Computed values

According to PBEsol+DMFT, the strontium nickel fluoride Sr2NiF6 (space group P-3m1) has a maximum long-time d-shell magnetic moment in the paramagnetic phase of 1.928 μB and a max. instantaneous d moment of 1.946 μB.